Formula & Case & Functional & Remark & Result \\
\hline
(0001)-oriented beta-Si$_3$N$_4$ with surface concentrations of 6.0 NH$_2$/nm2 and 6.0 NH/nm2 & reaction N-H* + Si(OMe)4 → N-Si(OMe)3* + MeOH (first ligand exchange), 1.50 nm² surface cell & transition-state theory on r2SCAN+rVV10 & this method missed its lab check on barriers; a higher saddle may lie on the way & log10(k$_f$/s⁻¹) at 100 °C starting from the adsorbed pre-reaction complex -0.7; log10(k$_f$/s⁻¹) at 200 °C starting from the adsorbed pre-reaction complex 2.1; log10(k$_f$/s⁻¹) at 300 °C starting from the adsorbed pre-reaction complex 3.9; log10(k$_f$/s⁻¹) at 400 °C starting from the adsorbed pre-reaction complex 5.1 \\
(101) surface of α-cristobalite SiO$_2$ with 4.9 Q³ silanols per nm² & reaction O-Pd(acac)* + HCOOH → O-Pd(O2CH)* + Hacac (co-reactant's ligand exchange; following O-H* + Pd(acac)2 → O-Pd(acac)* + Hacac; the grafted Pd is bonded to one O and one OH of the surface), 1.63 nm² surface cell & transition-state theory on RPBE//r2SCAN+rVV10 & r2SCAN+rVV10 missed its lab check on barriers & log10(k$_f$/s⁻¹) at 300 °C starting from the adsorbed pre-reaction complex 2.5; log10(k$_f$/s⁻¹) at 400 °C starting from the adsorbed pre-reaction complex 4.1 \\
otherwise clean Si(001)-2×1 under +1.5% in-plane strain & reaction SiH2Cl* → SiHCl* + H* (decomposition of an adsorbed fragment; the group's H moves to a surface Si atom that is two bonds from its site) at the two atoms of one dimer (Si-SiH2Cl and Si-Cl), surface cell area 2.44 nm² & transition-state theory on HSE06-D3(BJ)//r2SCAN+rVV10 & r2SCAN+rVV10 missed its lab check on barriers; a bare dimer is flat rather than buckled in some state; a spin crossing wasn't calculated; on this stretched face a flat dimer may be lower; the reference surface relaxed to a lower form & base-10 logarithm of the barrier-crossing rate constant in s⁻¹ at 400 °C 5.5; base-10 logarithm of the barrier-crossing rate constant in s⁻¹ at 600 °C 7.2; base-10 logarithm of the barrier-crossing rate constant in s⁻¹ at 800 °C 8.3; base-10 logarithm of the barrier-crossing rate constant in s⁻¹ at 1000 °C 9.1 \\
Ge(111), with one H on each top Ge atom & etch step (*Ge)SiH2F + HF(g) + H2O(g) → *GeH + H2O(g) + SiH2F2(g) (HF breaking the last Si-Ge back bond, with H2O as the proton's relay), 1.25 nm² cell & transition-state theory on r2SCAN+rVV10 & this method missed its lab check on barriers & log₁₀[k(25 °C)/s⁻¹] for reaction from the adsorbed complex -1.1; log₁₀[k(250 °C)/s⁻¹] for reaction from the adsorbed complex 3.6; log₁₀[k(600 °C)/s⁻¹] for reaction from the adsorbed complex 6.0 \\
otherwise clean Si$_{0.5}$Ge$_{0.5}$(001)(2×1) of an unrelaxed epilayer lattice-locked to silicon, −2.0% biaxial strain & reaction GaCH3* → Ga* + CH3* (decomposition of an adsorbed fragment; the group's CH3 moves to a surface Ge atom that is two bonds from its site) bridging the two atoms of one dimer (Si and Si), surface cell area 2.36 nm² & transition-state theory on HSE06-D3(BJ)//r2SCAN+rVV10 & r2SCAN+rVV10 missed its lab check on barriers; one random arrangement of the alloy; the surface rearranged as it relaxed & log10 of the rate constant in s⁻¹ from the start of the path at 400 °C 4.7; log10 of the rate constant in s⁻¹ from the start of the path at 600 °C 6.5; log10 of the rate constant in s⁻¹ from the start of the path at 800 °C 7.6; log10 of the rate constant in s⁻¹ from the start of the path at 1000 °C 8.4 \\